Calculated properties

Within PBE0-D3(BJ)//ωB97X-D3(BJ), the gas-phase dissociation TeH(NEt2) → Te(NEt2) + H (remark: not checked against measurements) is found to have a BDE at 0 K of 2.40 eV.
I atom loss from gaseous CoI(CO)3 to form Co(CO)3 was studied in CCSD(T)//ωB97X-D3(BJ) (remark: not checked against measurements; some of this molecule's thresholds have a large triples correction; a ground state's spin is unsure; spin-contaminated), where its BDE at 0 K equals 2.37 eV.
Within ωB97M-V//ωB97X-D3(BJ), the gas-phase dissociation Fe(acac)3 → Fe(acac)2 + acac (acac: acetylacetonato) (remark: not checked against measurements) is found to have a BDE at 0 K of 2.08 eV.
Within B2GP-PLYP-D3(BJ)//ωB97X-D3(BJ), the gas-phase dissociation Ti(GeH3)(NMe2)3 → Ti(GeH3)(NMe2)2 + NMe2 (remark: not checked against measurements) is found to have a BDE at 0 K of 3.90 eV.